First-principles data

- Nb2VPd9 (P4/mmm), neutral B interstitial, 24-atom cell: TASK density of states N(E) averaged over approximately EF ± 0.4 eV 0.694 states/eV per atom, spin polarization near the Fermi level 65.10 %, net spin magnetic moment per cell 9.335 μ_B, maximum site-projected spin moment 2.688 μ_B
- V2MgO4 (I41/amd), bismuth incorporated on the magnesium sublattice (Bi_Mg), 1 in 4: BEEF-vdW (remark: not the ground state) density of states N(E) averaged over approximately EF ± 0.4 eV 0.502 states/eV per atom, spin polarization near the Fermi level 94.41 %, net spin magnetic moment per cell 17 μ_B, maximum site-projected spin moment 2.020 μ_B
- CuIn (P63/mmc), neutral B interstitial, 24-atom cell: HSE06 (remark: doubtful) density of states N(E) averaged over approximately EF ± 0.4 eV 0.278 states/eV per atom
- Cu2Au10Ca (P-1), neutral gold-on-copper antisite defect (AuCu), 26-atom cell: PBEsol density of states N(E) averaged over approximately EF ± 0.4 eV 0.275 states/eV per atom
- Ni7Pt2FeMn2 (Cmmm): HSE06 density of states N(E) averaged over approximately EF ± 0.4 eV 0.256 states/eV per atom, spin polarization near the Fermi level -11.81 %, maximum site-projected spin moment 4.032 μ_B
- TaZr2Hf3N6 (P3m1): r2SCAN-L density of states N(E) averaged over approximately EF ± 0.4 eV 0.283 states/eV per atom
- Fe4Mn3 (R3m), ruthenium incorporated on the iron sublattice (RuFe) (site 1 of 4), 25% Ru: r2SCAN+rVV10 (remark: not the ground state; doubtful: the cells may be in different spin or electronic states, so their differences needn't come from the stated change) density of states N(E) averaged over approximately EF ± 0.4 eV 0.867 states/eV per atom
- Al8Ni4Mg (C2/m), neutral nickel-on-aluminum antisite defect (NiAl) (10-fold site), 26-atom cell: HSEsol density of states N(E) averaged over approximately EF ± 0.4 eV 0.280 states/eV per atom
- Nb2Te3 (P21/m), neutral vacant tellurium site (VTe) (3-fold site), 30-atom cell: HSE12s density of states N(E) averaged over approximately EF ± 0.4 eV 0.398 states/eV per atom
- SnAu2Ti (P4/mmm), neutral vacant gold site (VAu), 32-atom cell: HSE06 density of states N(E) averaged over approximately EF ± 0.4 eV 0.542 states/eV per atom
- Sc6ZrSe8 (I4/mmm): LDA density of states N(E) averaged over approximately EF ± 0.4 eV 0.528 states/eV per atom
- CuY2Mg3 (R-3m): TM density of states N(E) averaged over approximately EF ± 0.4 eV 0.947 states/eV per atom
- Pd3Mg4 (R-3), neutral interstitial hydrogen (H_i), 28-atom cell: vdW-DF-cx density of states N(E) averaged over approximately EF ± 0.4 eV 0.362 states/eV per atom
- MgHfNi4 (F-43m): PBEsol density of states N(E) averaged over approximately EF ± 0.4 eV 0.761 states/eV per atom
- Au3AgO4 (P-1): PBEsol (remark: doubtful: it relaxed to a cell whose proportions differ from the given one's by over 8%) density of states N(E) averaged over approximately EF ± 0.4 eV 0.268 states/eV per atom, mixing enthalpy with respect to C2/c AuO and C2/c AgO -18.60 meV/atom
- PtRuNb14 (Cmmm), neutral vacant niobium site (VNb) (site 2 of 6), 32-atom cell: PBEsol density of states N(E) averaged over approximately EF ± 0.4 eV 0.920 states/eV per atom
- V8O (P42/mnm): LDA+U density of states N(E) averaged over approximately EF ± 0.4 eV 0.933 states/eV per atom
- Cr2Nb2V2Ti (C2/m): r²SCAN density of states N(E) averaged over approximately EF ± 0.4 eV 1.083 states/eV per atom, mixing enthalpy with respect to C2/m Ti3Nb2Cr2 and C2/m V3Nb2Cr2 -10.93 meV/atom
- MgPd2Zn (I4/mmm), neutral Zn vacancy, 32-atom cell: r2SCAN+SOC density of states N(E) averaged over approximately EF ± 0.4 eV 0.243 states/eV per atom
- Sn3AlCu4La2 (P-4m2), neutral vacant copper site (VCu) (site 2 of 3), 30-atom cell: r2SCAN+SOC density of states N(E) averaged over approximately EF ± 0.4 eV 0.406 states/eV per atom
- Ni3Ca (R-3m): SOGGA11 density of states N(E) averaged over approximately EF ± 0.4 eV 1.190 states/eV per atom, spin polarization near the Fermi level -20.76 %, maximum site-projected spin moment 0.307 μ_B
- Fe4MnB2P (Fmmm), tellurium incorporated on the phosphorus sublattice (TeP), 1 in 4: r²SCAN density of states N(E) averaged over approximately EF ± 0.4 eV 0.530 states/eV per atom, spin polarization near the Fermi level -21.99 %, net spin magnetic moment per cell 44.42 μ_B, maximum site-projected spin moment 2.865 μ_B
- Al6Ni3NbTa2 (Cm), neutral niobium-on-aluminum antisite defect (NbAl) (site 3 of 6), 36-atom cell: vdW-DF2 density of states N(E) averaged over approximately EF ± 0.4 eV 0.656 states/eV per atom
- LaYSi2 (Amm2): r²SCAN density of states N(E) averaged over approximately EF ± 0.4 eV 0.611 states/eV per atom, Hill shear modulus 53.41 GPa, E_VRH 130.0 GPa, mixing enthalpy with respect to Cmcm LaSi and Cmcm YSi 40.62 meV/atom, polycrystalline Poisson's ratio ν (Hill average) 0.217, longitudinal sound velocity vl (polycrystalline) 5.478 km s⁻¹